Computed values

With B2GP-PLYP-D3(BJ)//ωB97X-D3(BJ), we obtain for the gas-phase dissociative ionization e⁻ + SiF2(NEt2) → SiF2⁺ + NEt2 + 2 e⁻ (remark: not checked against measurements) a thermodynamic threshold (T = 0 K) of 12.72 eV.
With B2GP-PLYP-D3(BJ)//ωB97X-D3(BJ), we obtain for the gas-phase dissociative ionization e⁻ + Zn(MeCp)2 → Zn(MeCp)⁺ + MeCp + 2 e⁻ (remark: not checked against measurements) a thermodynamic threshold (T = 0 K) of 9.97 eV.
Calculations on the gas-phase electron-impact dissociative ionization BaO + e⁻ → Ba⁺ + O + 2e⁻ with B2GP-PLYP-D3(BJ)//ωB97X-D3(BJ) (remark: not checked against measurements) yield a thermodynamic threshold (T = 0 K) of 10.69 eV.
With PBE0-D3(BJ)//ωB97X-D3(BJ), we obtain for the gas-phase dissociative electron attachment e⁻ + MoOBr3 → MoOBr2⁻ + Br (remark: not checked against measurements) a thermodynamic threshold (T = 0 K) of 0.74 eV.
Calculations on the gas-phase dissociative ionization e⁻ + YCl3(OH2) → YCl3 + H2O⁺ + 2 e⁻ with B2GP-PLYP-D3(BJ)//ωB97X-D3(BJ) (remark: not checked against measurements) yield a thermodynamic threshold (T = 0 K) of 13.69 eV.
With ωB97M-V//ωB97X-D3(BJ), we obtain for H⁻ production by DEA to gas-phase SiH2FCl with SiHFCl as the neutral fragment (remark: not checked against measurements) a thermodynamic threshold (T = 0 K) of 3.24 eV.
Calculations on the gas-phase ion-pair formation e⁻ + GeMe(OMe)2 → Ge(OMe)2⁺ (rearranged) + CH3⁻ + e⁻ with PBE0-D3(BJ)//ωB97X-D3(BJ) (remark: not checked against measurements) yield a thermodynamic threshold (T = 0 K) of 9.92 eV.
With CCSD(T)//ωB97X-D3(BJ), we obtain for Cl⁻ production by DEA to gas-phase ScCl3(NH3) with ScCl2(NH3) as the neutral fragment (remark: not checked against measurements) a thermodynamic threshold (T = 0 K) of 1.96 eV.
Calculations on the gas-phase dissociative ionization e⁻ + Te(iPr)2 → Te(iPr)⁺ + iPr + 2 e⁻ with B2GP-PLYP-D3(BJ)//ωB97X-D3(BJ) (remark: not checked against measurements) yield a thermodynamic threshold (T = 0 K) of 10.07 eV.
Calculations on the gas-phase ion-pair dissociation e⁻ + MoO2ClI → MoO2I⁺ + Cl⁻ + e⁻ with ωB97M-V//ωB97X-D3(BJ) (remark: not checked against measurements) yield a thermodynamic threshold (T = 0 K) of 9.65 eV.
Calculations on the EI fragmentation of gaseous In(SH) to In⁺ (In(SH) + e⁻ → In⁺ + SH + 2e⁻) with ωB97M-V//ωB97X-D3(BJ) (remark: not checked against measurements) yield a thermodynamic threshold (T = 0 K) of 8.95 eV.
Calculations on F⁻ production by DEA to gas-phase SiFCl with SiCl as the neutral fragment with CCSD(T)//ωB97X-D3(BJ) (remark: not checked against measurements) yield a thermodynamic threshold (T = 0 K) of 3.00 eV.
Calculations on electron-induced dipolar dissociation (DD) of an isolated ZnO molecule into Zn⁺ and O⁻ with r2SCAN-D4//ωB97X-D3(BJ) (remark: not checked against measurements; the neutral has a lower form) yield a thermodynamic threshold (T = 0 K) of 9.40 eV.
With ωB97M-V//ωB97X-D3(BJ), we obtain for the gas-phase dissociative electron attachment e⁻ + Nb(OEt)3 → Nb(OEt)2⁻ + OEt (remark: not checked against measurements; a structure keeps a stray imaginary mode) a thermodynamic threshold (T = 0 K) of 3.61 eV.
With PBE0-D3(BJ)//ωB97X-D3(BJ), we obtain for electron-induced dipolar dissociation (DD) of an isolated SnCl molecule into Sn⁺ and Cl⁻ (remark: not checked against measurements) a thermodynamic threshold (T = 0 K) of 7.52 eV.
With ωB97M-V//ωB97X-D3(BJ), we obtain for dissociative ionization of gaseous GaCl(OH) by electron impact to give GaCl + OH⁺ + 2 e⁻ (remark: not checked against measurements) a thermodynamic threshold (T = 0 K) of 14.95 eV.